First-principles data

Ba3ZnNb2O9 (P-3m1), Nb vacancy, in the growth that favours it most
functional: r2SCAN with HSE06 band edges
E_form (E_F at midgap): 3.74 eV

Ba3(BO3)As (P6_3/mmc, hexagonal), lanthanum-on-barium substitution, site 2b at 0 0 0.25, in the growth that favours it most
functional: r2SCAN with HSE06 band edges
remark: further charges may be stable
E_form (E_F at midgap): 0.21 eV

Ba3Ti2O7 (Fmm2, orthorhombic), hydrogen at an interstitial site, in the growth that favours it most
functional: r2SCAN with HSE06 band edges
E_form (E_F at midgap): 0.23 eV

SrSnF6 (Fm-3m, cubic), aluminum-on-tin substitution, in the growth that favours it most
functional: r2SCAN with HSE06 band edges
remark: further charges may be stable
E_form (E_F at midgap): 0.93 eV

K2MgH4 (I4/mmm, tetragonal), manganese-on-magnesium substitution, in equilibrium with the phases into which the crystal would decompose
functional: r2SCAN with HSE06 band edges
E_form (E_F at midgap): 0.96 eV

Sc2WO6 (P42/mnm), Cl on O's site, site 4f at 0.29 0.29 0, in the growth that favours it most
functional: r2SCAN with HSE06 band edges
remark: further charges may be stable
E_form (E_F at midgap): 1.01 eV

α-tellurium dioxide (P4_12_12, tetragonal), fluorine-on-oxygen substitution, in the growth that favours it most
functional: r2SCAN with HSE06 band edges
E_form (E_F at midgap): 0.40 eV

Sr3GeO5 (P4/ncc, tetragonal), antimony-on-germanium substitution, in the growth that favours it most
functional: r2SCAN with HSE06 band edges
E_form (E_F at midgap): 1.66 eV

Tm6UO12 (R-3, rhombohedral), niobium-on-uranium substitution, in the growth that favours it most
functional: r2SCAN with HSE06 band edges
E_form (E_F at midgap): 0.43 eV

rubidium lithium molybdate (Cc, monoclinic), rubidium self-interstitial, in the growth that favours it most
functional: r2SCAN with HSE06 band edges
remark: further charges may be stable
E_form (E_F at midgap): -0.67 eV

cubic indium germanate, germanium self-interstitial, in the growth that favours it most
functional: r2SCAN with HSE06 band edges
remark: further charges may be stable
E_form (E_F at midgap): 0.17 eV

CuNbO3 (P2_1/c, monoclinic), fluorine-on-oxygen substitution, site 4e at 0.25 0.62 0.01, in the growth that favours it most
functional: r2SCAN with HSE06 band edges
remark: further charges may be stable
E_form (E_F at midgap): 0.51 eV

Ag2Ti4O9 (C2/m), Ag on Ti's site, site 4i at 0.3 0 0.61, in equilibrium with the phases into which the crystal would decompose
functional: r2SCAN with HSE06 band edges
remark: further charges may be stable
E_form (E_F at midgap): -0.86 eV

palmierite-type barium orthovanadate, promethium-on-barium substitution, site 6c at 0 0 0.21, in the growth that favours it most
functional: r2SCAN with HSE06 band edges
E_form (E_F at midgap): -0.05 eV

Tb3WO6(BO3) (P6_3, hexagonal), tungsten antisite on the terbium site, in the growth that favours it most
functional: r2SCAN with HSE06 band edges
E_form (E_F at midgap): -0.65 eV

Ba2NdSbO6 (R-3, rhombohedral), lanthanum-on-barium substitution, in the growth that favours it most
functional: r2SCAN with HSE06 band edges
E_form (E_F at midgap): 0.62 eV

praseodymium indate (Pnma, orthorhombic), magnesium-on-indium substitution, in the growth that favours it most
functional: r2SCAN with HSE06 band edges
E_form (E_F at midgap): 0.15 eV

Ba4TiN4 (P-1, triclinic), barium self-interstitial, in equilibrium with the phases into which the crystal would decompose
functional: r2SCAN with HSE06 band edges
remark: further charges may be stable
E_form (E_F at midgap): 2.52 eV

CdZnTe2 (Cm), Mn on Zn's site, site 2a at 0.49 0 0.49, in the growth that favours it most
functional: r2SCAN+rVV10 with HSE06 band edges
E_form (E_F at midgap): 0.00 eV

barium zincate (P3_121, trigonal), potassium-on-barium substitution, in the growth that favours it most
functional: r2SCAN with HSE06 band edges
E_form (E_F at midgap): -0.05 eV

K3P6N11 (P4_132, cubic), potassium self-interstitial, in equilibrium with the phases into which the crystal would decompose
functional: r2SCAN with HSE06 band edges
E_form (E_F at midgap): 1.06 eV

lithium hafnate (C2/c, monoclinic), fluorine-on-oxygen substitution, site 8f at 0.23 0.42 0.51, in the growth that favours it most
functional: r2SCAN with HSE06 band edges
remark: further charges may be stable
E_form (E_F at midgap): -0.81 eV

titanium tetrafluoride (Pnma, orthorhombic), niobium-on-titanium substitution, site 4c at 0.07 0.25 0.14, in the growth that favours it most
functional: r2SCAN+rVV10 with HSE06 band edges
remark: further charges may be stable
E_form (E_F at midgap): -1.71 eV

SrCa2O3 (P-3m1, trigonal), nitrogen-on-oxygen substitution, site 1b at 0 0 0.5, in the growth that favours it most
functional: r2SCAN with HSE06 band edges
E_form (E_F at midgap): 1.22 eV

tetragonal yttrium niobate, chlorine-on-oxygen substitution, in the growth that favours it most
functional: r2SCAN with HSE06 band edges
E_form (E_F at midgap): 1.01 eV

SrZrF6 (Cmme), interstitial Zr, in the growth that favours it most
functional: r2SCAN with HSE06 band edges
remark: further charges may be stable
E_form (E_F at midgap): -2.25 eV

sodium zinc phosphate (P2_1/c, monoclinic), manganese-on-zinc substitution, in the growth that favours it most
functional: r2SCAN with HSE06 band edges
E_form (E_F at midgap): 0.22 eV

Ba3CdTa2O9 (P-3m1), La on Ba's site, site 2d at 1/3 2/3 0.34, in the growth that favours it most
functional: r2SCAN with HSE06 band edges
remark: further charges may be stable
E_form (E_F at midgap): 0.17 eV

CaZnO2 (Pna2_1, orthorhombic), zinc self-interstitial, in the growth that favours it most
functional: r2SCAN with HSE06 band edges
E_form (E_F at midgap): 0.74 eV

Ba6SnNb4O18 (R-3m, rhombohedral), tin antisite on the niobium site, site 6c at 0 0 0.28, in the growth that favours it most
functional: r2SCAN with HSE06 band edges
E_form (E_F at midgap): -0.05 eV

Tm2Ti2O7 (Fd-3m), interstitial Ti, in the growth that favours it most
functional: r2SCAN with HSE06 band edges
E_form (E_F at midgap): -0.83 eV

M-type lutetium tantalate (C2/c, monoclinic), chlorine-on-oxygen substitution, site 8f at 0.16 0.29 0.66, in the growth that favours it most
functional: r2SCAN with HSE06 band edges
remark: further charges may be stable
E_form (E_F at midgap): 1.29 eV